First-principles data

Crystal	Space group	System	lab value	Theory	Remark	Result
W5Si3-type pentavanadium trisilicide	-	(101) face, film thickness 6.3 Å	-	DFT-PBEsol	-	D(E) averaged from about 0.2 eV below to about 0.2 eV above EF 0.928 states/eV per atom
orthorhombic La₂Rh₂Ga	Cmce	(110) face, film thickness 5.1 Å	-	r2SCAN+SOC	-	electron work function 3.13 eV
tetragonal Sc₂CuAl	P4/mmm	neutral vacancy on the Cu sublattice, 32-atom host supercell, chemical potentials taken from the elemental phases	-	DFT (LDA)	doubtful: it includes the strain energy of another functional's geometry	formation energy E_f 1.30 eV
hexagonal YScCSe	P6₃mc	neutral interstitial Y, supercell size: 32 atoms	-	DFT (r2SCAN)	-	D(E) averaged from about 0.4 eV below to about 0.4 eV above EF 0.259 states/eV per atom
tetragonal AgGa₃As₂Se₂	P4̄m2	Ca-on-Ag substitution, 1 of 4 replaced	-	hybrid DFT (HSE06)	doubtful: it includes the strain energy of another functional's geometry	substitutional energy -1.96 eV
monoclinic Hf₂Zr₃C₅	C2/m	-	-	DFT (r2SCAN)	-	lattice parameter a 10.98 angstrom; b 3.312 angstrom; c-axis lattice parameter 8.111 angstrom; crystal density 8.934 g cm⁻³; average nearest-neighbor distance 2.331 angstrom; β (conventional cell) 119.5 deg
tetragonal Mg₂CuAl	P4mm	Zn-on-Mg substitution (next to 1 Al, 4 Cu and 8 Mg), 1 of 16 replaced	-	hybrid DFT (HSE06)	-	D(E) averaged from about 0.4 eV below to about 0.4 eV above EF 0.262 states/eV per atom
monoclinic Bi₂InSe₄I	C2/m	neutral Kr at an interstitial site, 24-atom host supercell, chemical potentials taken from the elemental phases	-	DFT-PBEsol	-	formation energy E_f 2.18 eV
monoclinic Cd₆SSe₄Te	C2	(100) face, film thickness 19.4 Å	-	DFT-PBEsol	-	surface energy σ 0.33 J/m2
monoclinic Sn₂GeSe₄	C2/m	-	-	DFT-PBEsol	-	average distance from Se to its 4 nearest neighbors 2.798 angstrom
orthorhombic calcium titanate	Imma	neutral vacancy on the O sublattice (4-fold site), supercell size: 40 atoms	-	DFT-PBEsol	doubtful: the moment doesn't fit the electron count, so bands are partly filled on this k-mesh	cell spin magnetic moment 1.288 μB; maximum local spin moment 0.143 μB
Ba5InSi2	Fmmm	Al substituting for In, 1 in 4	-	DFT-PBEsol	-	substitutional energy 0.84 eV
Au3Cu	Pm-3m	-	-	DFT (LDA)	-	D(E) averaged from about 0.4 eV below to about 0.4 eV above EF 0.258 states/eV per atom
monoclinic Sc₃AsS₂	C2/m	-	-	DFT (r2SCAN)	-	Debye temperature ΘD from the average sound velocity 487.3 K
alpha-silver gallium oxide	R3̄m	Hf-on-Ga substitution, 1 of 7 replaced	undoped AgGaO2 (α, R-3m): band gap 2.4 eV	hybrid DFT (HSE06)	-	theoretical largest energy gap near the Fermi level 1.819 eV; theoretical gap between the highest occupied and lowest unoccupied levels 0.000 eV
tetragonal MgSc₂Ru₄Al	P4/mmm	neutral vacancy on the Ru sublattice, supercell size: 32 atoms	-	DFT (r2SCAN)	-	D(E) averaged from about 0.4 eV below to about 0.4 eV above EF 0.925 states/eV per atom
orthorhombic Sc₃CAs	Cmcm	-	-	DFT-PBEsol	-	volume 16.8 A^3/atom
rhombohedral GaAlBi₂	R3m	(112̄0) face, film thickness 6.7 Å	-	DFT-PBEsol	-	D(E) averaged from about 0.2 eV below to about 0.2 eV above EF 0.233 states/eV per atom
tetragonal PdAg₈	I4/mmm	(110) face, film thickness 12.1 Å	-	r2SCAN+SOC	-	electron work function 4.26 eV
tetragonal MgPt₅P	P4/mmm	Ag-on-Mg substitution, 1 of 4 replaced	-	DFT (r2SCAN)	-	lattice parameter a 3.910 angstrom; c-axis lattice parameter 7.003 angstrom; mean dopant–neighbour distance over the 12 closest atoms 2.829 angstrom; ΔV_atom/V_atom 0.646 %
Ba2ZnAl7	P-4m2	Y substituting for Ba, 1 in 8	-	DFT (r2SCAN)	-	D(E) averaged from about 0.4 eV below to about 0.4 eV above EF 0.258 states/eV per atom
A15 Zr₃Au	-	-	-	DFT (r2SCAN)	-	D(E) averaged from about 0.4 eV below to about 0.4 eV above EF 0.945 states/eV per atom
tetragonal Sr₄BiTe₂Br	I4/mmm	neutral vacancy on the Br sublattice, supercell size: 32 atoms	-	DFT-PBEsol	-	cell spin magnetic moment 1 μB; maximum local spin moment 0.034 μB
alpha-titanium aluminum carbide 312	-	Au-on-Al substitution, doped with 12.5% gold	-	hybrid DFT (HSE06)	-	D(E) averaged from about 0.4 eV below to about 0.4 eV above EF 0.253 states/eV per atom